Compound, Symmetry, Case, Functional, Result
ZnOs3Ca2, #194, "(0001) face, slab: large", "learned potential, on a structure that it relaxed and DFT didn't", "adsorption energy of N by a learned potential, on a structure that it relaxed and DFT didn't -0.69 eV; adsorption energy of O by a learned potential, on a structure that it relaxed and DFT didn't -0.15 eV; adsorption energy of N less that of O by a learned potential, on a structure that it relaxed and DFT didn't -0.54 eV"
MoGe2, Fddd, -, r²SCAN, formation energy 0.0 eV per atom